## the reaction Rh(EtCp)* + H* → Rh* + EtCpH* on Rh(211), EtCpH: 1-ethylcyclopentadiene
r²SCAN+rVV10//rev-vdW-DF2 results
remark: the same calculation in rev-vdW-DF2 missed its lab check; the saddle is only one stage's, and another may be higher; DFT didn't follow the whole path; the saddle is mainly another motion than the bond's breaking; the slab's lower magnetic state isn't used
ΔE‡ from the separately adsorbed reactants: 1.19 eV

## CH$_3$CH$_2$OH* + Br* → CH$_3$CH$_2$O* + HBr* step on the (110) surface of Mo
r²SCAN+rVV10//rev-vdW-DF2 results
remark: the same calculation in rev-vdW-DF2 missed its lab check
ΔE‡ from the separately adsorbed reactants: 1.42 eV

## CHCHCHCCCHO* + O* → CHCHCHCCCO* + OH* step on the (10$\bar{1}$1) surface of Ru
RPBE//rev-vdW-DF2 results
ΔE‡ from the separately adsorbed reactants: 2.07 eV

## surface reaction ScCp2Cl(ads) + AlCl₂(ads) → ScCp2(ads) + AlCl₃(ads) on Al/Sc-terminated Al₃Sc(111)
rev-vdW-DF2 results
remark: this method missed its lab check
ΔE‡ from the separately adsorbed reactants: 0.40 eV

## the reaction Zn(C2H5)* + H* → Zn* + C2H6* on W(110)
RPBE//rev-vdW-DF2 results
remark: a lower path, on which other bonds change too, may exist
ΔE‡ from the separately adsorbed reactants: 1.73 eV

## Ti(N(CH$_3$)$_2$)2Cl$_2$ + Al(CH$_3$)$_2$ → Ti(N(CH$_3$)$_2$)2Cl + Al(CH$_3$)$_2$Cl (all species adsorbed on Al$_3$Ti(110), Al termination)
RPBE//rev-vdW-DF2 results
remark: further bonds break past the saddle
ΔE‡ from the separately adsorbed reactants: 0.70 eV

## surface step IrCl3* + B* → IrCl2* + BCl* on the (111) face of iridium
optB88-vdW//rev-vdW-DF2 results
remark: the same calculation in rev-vdW-DF2 missed its lab check
ΔE‡ from the separately adsorbed reactants: 0.59 eV

## IrCl3(ad) + H(ad) → IrCl2(ad) + HCl(ad) on IrSi(011) (Si termination, b < a < c)
r²SCAN+rVV10//rev-vdW-DF2 results
remark: the same calculation in rev-vdW-DF2 missed its lab check; a bond is so stretched that an adsorbate may be little more than its pieces; a lower path, on which other bonds change too, may exist
ΔE‡ from the separately adsorbed reactants: 1.25 eV

## step MoBr$_4$* + H* → MoBr$_3$* + HBr* on Mo$_3$Si(110) with Si termination
r²SCAN+rVV10//rev-vdW-DF2 results
remark: the same calculation in rev-vdW-DF2 missed its lab check; probably too high; only an estimate, as no saddle converged
ΔE‡ from the separately adsorbed reactants: 1.28 eV

## reaction Mo(Cp)* + H* → Mo* + CpH* on Si-terminated hexagonal MoSi2(10-11)
RPBE//rev-vdW-DF2 results
remark: only an estimate, as no saddle converged
ΔE‡ from the separately adsorbed reactants: 2.96 eV

## reaction Ni(dmap)* + H* → Ni* + Hdmap* on Ni(111), Hdmap: 1-dimethylamino-2-propanol, dmap: 1-dimethylamino-2-propoxide
RPBE//rev-vdW-DF2 results
ΔE‡ from the separately adsorbed reactants: 2.19 eV

## reaction Cu(Cp)* + H* → Cu* + CpH* on Cu(111)
RPBE//rev-vdW-DF2 results
remark: only an estimate, as no saddle converged
ΔE‡ from the separately adsorbed reactants: 1.87 eV

## the reaction RhCl(PF3)2* + AlCl3* → Rh(PF3)2* + AlCl4* on Al/Rh-terminated RhAl(110)
rev-vdW-DF2 results
remark: this method missed its lab check; only an estimate, as no saddle converged; further bonds break past the saddle
ΔE‡ from the separately adsorbed reactants: 0.79 eV

## the reaction Ti(N(CH3)2)* + H* → Ti* + HN(CH3)2* on Al-terminated γ-TiAl(110)
optB88-vdW//rev-vdW-DF2 results
remark: the same calculation in rev-vdW-DF2 missed its lab check; the saddle is only one stage's, and another may be higher; DFT didn't follow the whole path
ΔE‡ from the separately adsorbed reactants: 1.41 eV

## surface step Al(C2H5)3* + RuCl4* → Al(C2H5)3Cl* + RuCl3* on the aluminum-terminated (100) face of RuAl
RPBE//rev-vdW-DF2 results
remark: close to its periodic image, so may depend on the cell's size; only an estimate, as no saddle converged
ΔE‡ from the separately adsorbed reactants: 0.55 eV

## reaction TiCl4* + H* → TiCl3* + HCl* on Si/Ti-terminated C54-TiSi2(131) (axes a < b < c)
rev-vdW-DF2 results
remark: this method missed its lab check; only an estimate, as no saddle converged; a reactant or product has no intact minimum
ΔE‡ from the separately adsorbed reactants: 1.16 eV